Calculated properties

| Crystal | Method | Distance to the nearest W atom (at the easiest hop's saddle) [Å] | Height above the clean surface's outermost atom (at the easiest hop's saddle) [Å] | Bader charge (at the easiest hop's saddle) [e] | Magnitude of its Hirshfeld spin moment (at the easiest hop's saddle) [μB] |
|---|---|---|---|---|---|
| isolated Hf adatom on W(110) | r²SCAN+rVV10 | 2.58 | 2.10 | 0.81 | 0.00 |